{"compound": "Ga₃In₄Sb₃As₄", "space_group": "R3m, no. 160", "method": "PBEsol", "cell volume per atom [Å^3/atom]": 28.4}
{"compound": "Pt₂B", "space_group": "P6₃/mmc, no. 194", "method": "PET-OMat-S (machine-learned potential)", "cell volume per atom [Å^3/atom]": 13.0}